DFT results

## hexagonal K5Np3O12 (No. 189)
r²SCAN results
N(EF) with SOC: 0.69 per eV per atom

## orthorhombic Rb7CuAu4O2 (No. 71)
r²SCAN results
formation energy relative to the convex hull: 1 meV/atom
atomization energy per atom: 2.71 eV per atom
crystal density: 5.73 g cm⁻³
ΔHf (incl. SOC): -0.637 eV per atom